Computed values

the potassium vanadium iodide KVI3 (space group Fddd, #70) was studied in r²SCAN+U+rVV10, where its calculated VBM–CBM gap equals 2.72 eV. CrGeO4 (space group Pmn21, #31) was studied in r²SCAN+U (remark: the magnetic order is undecided), where its maximum local magnetic moment equals 1.89 μB, its magnetization equals 0.41 T, its modulus of the electron spin polarization P(EF) equals 100 % and its energy of the lowest non-ferromagnetic order relative to the ferromagnetic state equals 1 meV per magnetic atom. Li3Ru2F12 (space group Cmm2) was studied in r²SCAN+rVV10, where its net magnetic moment μ equals 0.29 μB/atom. B2O7Sr2Zn2 (space group P312, #149) was studied in r²SCAN+rVV10, where its density ρ equals 4.22 g/cm3 and its E_coh per atom equals 5.63 eV per atom. Within r²SCAN, AlC2CsO6 (space group R-3c, #167) is found to have a density ρ of 3.54 g/cm3 and an E_coh per atom of 5.73 eV per atom. YScPd intermetallic (space group P-62m, #189) was studied in r²SCAN, where its net magnetic moment μ equals 0.00 μB/atom. CMo3S3 (space group P63/m, #176) was studied in GGA-PBE, where its formation enthalpy equals -0.48 eV per atom. BiInTe3 (space group R3m) was studied in r²SCAN+rVV10, where its calculated monolayer Eg,dir − Eg equals 0.21 eV, its monolayer ionization potential equals 5.32 eV, its work function difference ΔΦ between the two faces of a free-standing layer equals 0.86 eV, its calculated bulk-to-monolayer band-gap widening equals 0.11 eV and its net magnetic moment per unit area of a freestanding monolayer equals 0 μB per nm².